First-principles data

| crystal | space group | system | theory | remark | result |
|---|---|---|---|---|---|
| Sr2Au3Ge | R-3m, rhombohedral | -0.75% biaxial strain in the (0001) plane | r²SCAN | - | frequency of the lowest Γ-point optical mode (negative values denote imaginary frequencies) 34.03 1/cm |
| La4Ti2MgZnN2 | I4/mmm, tetragonal | - | r²SCAN | - | frequency of the lowest Γ-point optical mode (negative values denote imaginary frequencies) 36.82 1/cm |
| Ag2HgSnS2Se2 | Fmm2, orthorhombic | - | PET-OMAD-S (machine-learned potential) | - | frequency of the lowest Γ-point optical mode (negative values denote imaginary frequencies) 24.00 1/cm |
| full-Heusler Co2FeSi | - | +0.75% biaxial strain in the (001) plane | r²SCAN | - | frequency of the lowest Γ-point optical mode (negative values denote imaginary frequencies) 259.5 1/cm |
| CaCu | Cmcm, orthorhombic | - | HSE | - | frequency of the lowest Γ-point optical mode (negative values denote imaginary frequencies) 111.2 1/cm |
| Li3Ga | Fm-3m, cubic | -1.2% biaxial strain in the (110) plane | GGA-PBEsol | - | frequency of the lowest Γ-point optical mode (negative values denote imaginary frequencies) 208.6 1/cm |
| RbKNaAs | P6_3mc, hexagonal | - | r²SCAN | - | frequency of the lowest Γ-point optical mode (negative values denote imaginary frequencies) 44.62 1/cm |
| Lu2FeZnO6 | R-3, rhombohedral | - | r²SCAN | doubtful | frequency of the lowest Γ-point optical mode (negative values denote imaginary frequencies) -40.87 1/cm |
| WO2Cl2 | Pmc2_1, orthorhombic | - | r2SCAN+rVV10 | - | frequency of the lowest Γ-point optical mode (negative values denote imaginary frequencies) 51.59 1/cm |
| LaHgSi | I4_1md, tetragonal | - | r²SCAN | - | frequency of the lowest Γ-point optical mode (negative values denote imaginary frequencies) 24.07 1/cm |
| InGaZnO4 | R3m, rhombohedral | -1% biaxial strain in the (0001) plane | GGA-PBEsol | - | frequency of the lowest Γ-point optical mode (negative values denote imaginary frequencies) 85.97 1/cm; average κ_L at room temperature 23.64 W/mK; lattice thermal conductivity κ_⊥ (normal to c) at room temperature 26.65 W/mK; c-axis lattice thermal conductivity at room temperature 17.63 W/mK; average lattice thermal conductivity of the isotopically pure crystal at room temperature 24.23 W/mK |
| CaYAgZn | F-43m | - | PET-MAD-S 1.6 (machine-learned potential) | - | frequency of the lowest Γ-point optical mode (negative values denote imaginary frequencies) 83.24 1/cm |